Simulation summary

We ran r2SCAN+rVV10//rev-vdW-DF2 on *CH2NH2 → *CHNH2 + *H on theta-CuAl2(001) (Al-terminated) (remark: the same calculation in rev-vdW-DF2 missed its lab check) and found that its activation barrier relative to the adsorbed reactant is 1.39 eV.
When a Si atom (in C3H9O3Si; bonded to 3 C, and to O of the surface) of the adsorbed product of the step O-SiMe3* + O3 → O-SiMe2(CH2-OOOH)* (earlier: SiMe3(NMe2) binds at O-H and loses NMe2 as HNMe2) on α-cristobalite SiO2(101) surface with 4.9 single silanol groups per nm² (adsorbed at an areal density of 0.61/nm²) is calculated with PBEsol ΔSCF on r2SCAN+rVV10 geometries (remark: not checked against measurements; the product may have lower forms), the Si 2p3/2 BE shift relative to gas-phase TMSDMA (Si bonded to N and 3 C) is 0.79 eV.
When a surface Al atom (bonded to 6 Ru and 3 Al, and to O of the adsorbate; level with the adsorbate-free surface's top heavy atom) beside adsorbed atomic O on clean RuAl(110) surface (adsorbed at an areal density of 1.00/nm²) is calculated with PBEsol ΔSCF on r2SCAN+rVV10 geometries (remark: its lab check passed, but had no case like this), the ΔE_B(Al 2p3/2) relative to the substrate line is 0.38 eV.
When BaPtCd2 (space group Cmcm) (r2SCAN structure, axes a < c < b) is calculated with PBEsol, the ρλ along the a axis at constant λ is 15.7 ×10⁻¹⁶ Ω m², the (ρ₀λ)_b, constant mean free path is 30.6 ×10⁻¹⁶ Ω m², the ρλ along the c axis at constant λ is 17.4 ×10⁻¹⁶ Ω m² and the resistivity-mean free path product ρλ in the constant-λ approximation (from the orientationally averaged conductivity) is 19.5 ×10⁻¹⁶ Ω m².
When a palladium-for-germanium substitution (Pd_{Ge}) in zinc-blende GeSi (ordered structure, neutral charge state, defect concentration 1×10²⁰ cm⁻³) is calculated with r2SCAN + T-matrix and Boltzmann transport (remark: this method missed its lab check; rough, as its electronic state depends on the k-points; the real, disordered material conducts heat much less well; rough, as an atom is too loosely held to be harmonic), the k_L (T = 200 K) is 24.4 W m⁻¹ K⁻¹, the k_L (T = 400 K) is 19.5 W m⁻¹ K⁻¹ and the k_L (T = 600 K) is 16.5 W m⁻¹ K⁻¹.
When an H atom (neighbours Ga at 1.55 Å (which has 2 O); nearest O at 1.77 and 2.83 Å) at an O vacancy holding one H (charge 0; as H on metal; the missing O was bonded to 1 In, 1 Ga and 1 Zn; nearest metals Ga at 1.6 Å, In at 1.8 Å, Ga at 2.6 Å, Ga at 3.5 Å and Ga at 3.6 Å) in InGaZnO4 in the amorphous phase is calculated with HSE06 on r2SCAN geometries (remark: a learned potential made the glass; the structure isn't a minimum in HSE06; this form is never the stable one in HSE06), the s-orbital spin population in the atom's PAW sphere is 0.068 electrons.
We ran rev-vdW-DF2 on the reaction Ti(N(CH3)2)(NH2)(Cp)* → Ti(N(CH3)2)(Cp)* + NH2* on N/Ti-terminated TiN(100) (remark: this method puts whole depositions too far uphill) and found that its surface reaction energy ΔE, each adsorbate in its own cell is 1.15 eV.
We ran HSE06 on Lu5Si3 (space group P63/mcm) (r2SCAN structure) and found that its ρλ along the a axis at constant λ is 40.2 ×10⁻¹⁶ Ω m², its ρλ along the c axis at constant λ is 30.2 ×10⁻¹⁶ Ω m² and its resistivity-mean free path product ρλ in the constant-λ approximation (from the orientationally averaged conductivity) is 36.2 ×10⁻¹⁶ Ω m².
We ran r2SCAN on a hydrogen-for-fluorine substitution (H_{F}) in α-aluminium fluoride (space group R-3c) and found that its hydrogen Bader net charge at a total defect charge of +2 is 0.75 e and its hydrogen Bader net charge at a total defect charge of 0 is -0.77 e.
When an interstitial molybdenum atom (Mo_{i}) in cubic boron arsenide (space group F-43m) is calculated with r2SCAN, the molybdenum Bader net charge at a total defect charge of +2 is 0.69 e, the molybdenum Bader net charge at a total defect charge of +1 is 0.62 e and the molybdenum Bader net charge at a total defect charge of 0 is 0.52 e.
We ran HSE06 on r2SCAN geometries on GaAs (space group F-43m) (in compression along [100], other stresses relaxed) (remark: not checked against measurements) and found that its ideal compressive strength (estimated at the r2SCAN peak strain) is 9.77 GPa.
When an O atom (in C5CrO5; bonded to C; one of 3 alike) of reacted Cr(CO)6 (split into C5CrO5 (on Ru) and CO (on Ru)) on (2×2)-O/Ru(0001) (0.25 ML, hcp hollow) (adsorbed at an areal density of 0.99/nm²) is calculated with PBEsol ΔSCF on r2SCAN+rVV10 geometries (remark: its lab check passed, but had no case like this; other products may be lower), the binding energy of the O 1s photoemission line (zero at the Fermi level, calibrated using one measured line) is 532.37 eV.